| crystal | space group | case | method | remark | result |
|---|---|---|---|---|---|
| orthorhombic YF3 | Pnma | Ca on Y's site | HSE06 hybrid DFT | a lower state may be missing; a further charge may be stable; not checked against measurements | highest stable charge 1 e; lowest stable charge -1 e |
| TiSi | Pnma | cleavage on the (100) plane, FeB-type structure, axes b < c < a, cut between atomic planes 0.96 Å apart, with Ti outermost on both sides | r2SCAN meta-GGA | r2SCAN probably overstates the clean faces' magnetism | rigid separation energy (at a rigid opening of 1.05 Å) 2.657 J/m²; rigid separation energy (at a rigid opening of 1.4 Å) 3.511 J/m²; rigid separation energy (at a rigid opening of 1.9 Å) 4.315 J/m²; rigid separation energy (at a rigid opening of 2.6 Å) 4.887 J/m²; rigid separation energy (at a rigid opening of 3.6 Å) 5.240 J/m²; rigid separation energy (rigidly separated, far apart) 5.427 J/m² |
| solid W(C10H18F4P2)(CO)5 (C10H18F4P2 has SMILES CC(C)(C)P1C(F)(F)P(C(C)(C)C)C1(F)F) | - | molecular solid, P21/c, 8 f.u. per primitive cell | rev-vdW-DF2 | - | mean W-C bond length 2.037 Å; mean W-P bond length 2.517 Å; shortest intermolecular O-H contact 2.35 Å; shortest intermolecular F-H contact 2.39 Å; shortest intermolecular O-C contact 3.14 Å; shortest intermolecular W-O contact 4.06 Å |
| reaction Ru(tmm)(CO)3* → Ru(CO)3* + tmm* on Al-terminated RuAl(100) precovered with 3.1 CH3CH(CH2)CH3 per nm² | - | 1.61 nm² cell, tmm: trimethylenemethane | r2SCAN+rVV10//rev-vdW-DF2 | the same calculation in rev-vdW-DF2 missed its lab check on clean surfaces' barriers; only an estimate, as no saddle converged; the clean surface's value is doubtful | energy of the transition state less that on the clean surface, both relative to the gas 3.26 eV |
| HfF₄(100) surface | - | ligand transfer F* + TiCl4 → Cl* + TiFCl3, which hands Cl to a top Hf atom (originally bonded to 6 F; already with 1 Cl in place of as many F), surface unit cell of 1.52 nm² | r2SCAN+rVV10 | not checked against measurements | energy of the most strongly bound state found (relative to the separated reactants) -1.04 eV; reaction energy (from the most strongly bound state found to the separated products) 1.32 eV |
| silicon nitride wet-etch step in which H2O cleaves the Si-N bond of the model cluster SiF₃-N(SiH₃)₂ in aqueous solution | - | A-type (associative) path, +1 explicit H2O, neat water | ωB97M-V/SMD//B3LYP-D4 | this method missed its lab check; the change with temperature is unreliable; ωB97M-V's Si-N barriers are far below those from measured etch rates | Gibbs energy barrier at 80 °C (largest rise from the reactants or any minimum reached first) 71.8 kJ/mol; log10 of the Eyring rate per bond in s⁻¹ (80 °C, in pure water) 2.2; Gibbs energy barrier at 160 °C (largest rise from the reactants or any minimum reached first) 86.0 kJ/mol; log10 of the Eyring rate per bond in s⁻¹ (160 °C, in pure water) 2.6 |
| ordered Hf₀.₅Zr₀.₅O₂ | Pc, no. 7 | pair made of a substitutional titanium impurity at the hafnium site and a substitutional fluorine impurity at the oxygen site, polar orthorhombic phase, Hf and Zr in alternate (001) planes, charge +2, spin 1/2, on the O site with 1 Hf and 2 Zr at a mean 2.11 Å, about C1 symmetry, nucleus: Zr with 7 O at 2.02 to 2.36 Å, 2.36 Å from the atom with the most spin | DD-PBE0 on HSE06 geometries | not checked against measurements | quadrupole coupling eQVzz/h of ⁹¹Zr -45.5 MHz |
| NH₂/NH-terminated β-Si₃N₄(0001) with 6.0 NH₂ nm⁻² and 6.0 NH nm⁻² | - | C atom (in a molecule with no bond to the surface; bonded to 3 H and C; one of 3 alike) of intact adsorbed (2,4-dimethylpentadienyl)(ethylcyclopentadienyl)ruthenium, areal coverage of 0.67 per square nanometer | HSE06 ΔSCF on r2SCAN+rVV10 geometries | not checked against measurements | core-level C 1s binding-energy shift (relative to C bonded to 3 H and C in gaseous Ru(EtCp)(dmpd), C-C 1.50 Å) -0.46 eV |
| aqueous cleavage of the Si-O bond of Si(CH=CH2)(CH3)2-OSiH3 (a cluster model of a silylated oxide or low-k film) by water (helped by H3PO4) | - | 3 extra explicit H2O, [etchant] = 1 M, direct, adduct-free alternative to the lowest pathway found | LC-ωPBE-D3(BJ)/SMD//B3LYP-D4 | this method missed its lab check | Gibbs energy barrier at 25 °C (largest rise from the reactants or any minimum reached first) 102.5 kJ/mol |
| Ir(100) + 0.9 F/nm² (adsorbed on the bare surface) | - | surface unit cell of 1.18 nm² | r2SCAN+rVV10 | - | mean Bader charge before the modification (surface Ir bonded to 1 F of the added atoms) -0.06 e; mean Bader charge after the modification (surface Ir bonded to 1 F of the added atoms) 0.20 e; mean length of the intact back bonds to Ir before the modification (surface Ir bonded to 1 F of the added atoms) 2.673 Å; mean length of the intact back bonds to Ir after the modification (surface Ir bonded to 1 F of the added atoms) 2.711 Å |
| RuSi | Pm3̄m, no. 221 | vacancy-mediated iridium diffusion, replacing ruthenium, with a ruthenium-site vacancy as its partner | optB86b-vdW on r2SCAN geometries | the same calculation in r2SCAN missed its lab check; an upper bound | activation energy of diffusion at a fixed vacancy concentration 3.65 eV |
| the reaction MoHCp2* → MoH(Cp)* + (Cp)* on Si-terminated Mo5Si3(110) | - | - | harmonic transition-state theory on RPBE//rev-vdW-DF2 | the barrier may be far too high, as the path may not begin at the reactant's lowest pose | log10 of the forward rate constant in s⁻¹ (200 °C) 7.0; log10 of the forward rate constant in s⁻¹ (300 °C) 8.1; log10 of the forward rate constant in s⁻¹ (400 °C) 8.8; log10 of the backward rate constant in s⁻¹ (300 °C, per site at unit coverages) -1.0 |
| cubic Y2O3 | Ia-3 | Ni migration by the interstitial mechanism, path: the lowest for long-range travel, charge +2 | r2SCAN meta-GGA | the supercell may bias an open shell's anisotropy; not checked against measurements | lowest principal value of the saddle's elastic dipole less the ground state's orientation average (positive if it expands the crystal) -3.2 eV; middle principal value of the saddle's elastic dipole less the ground state's orientation average (positive if it expands the crystal) 5.7 eV; highest principal value of the saddle's elastic dipole less the ground state's orientation average (positive if it expands the crystal) 8.1 eV |
| near-interfacial V_In defect containing 3 added H atoms, a-HfO₂ on a-In₂O₃ | - | within non-crystalline In₂O₃, 3.0 Å from interface no. 1 | HSE06 hybrid DFT | one site in one model; includes a wider rearrangement of the stack; an unsure charge correction; not checked against measurements | binding energy (positive if bound) relative to 3 separate atoms of interstitial H 4.9 Å into the amorphous In2O3 (Fermi level at the VBM of amorphous In2O3) 0.10 eV; binding energy (positive if bound) relative to 3 separate atoms of interstitial H 4.9 Å into the amorphous In2O3 (Fermi level at mid-gap of amorphous In2O3) -0.10 eV |
| single N atom on suspended single-layer h-BN containing a double vacancy | - | - | rev-vdW-DF2 on r2SCAN+rVV10 geometries | r2SCAN+rVV10 missed the one such barrier measured; bonds of the sheet break open; the top is no saddle, but the path's highest minimum; only between two bound sites, not for getting free; leaving the opening costs more; changing places with one of the sheet's atoms may be far easier; partly strain, at r2SCAN+rVV10's lattice constant | barrier to pass through the sheet from where it lands 0.00 eV |
| added Ti atom in a-Si₃N₄ | - | charge state +1, E_F at midgap, averaged over the lowest-energy site of each cell | PBEsol on r2SCAN geometries | not checked against measurements; a learned potential made the glass; the guest binds to a flaw of the glass in some cells | solution energy (against bulk Ti) -0.09 eV; solution energy (against a free Ti atom) -5.91 eV |